Calculated properties

| Crystal | Space group | Functional | Nearest neighbours (Yb–H) [Å] | Nearest neighbours (Yb–At) [Å] |
|---|---|---|---|---|
| YbHAt | P4/nmm | r²SCAN+rVV10 | 2.30 | 3.31 |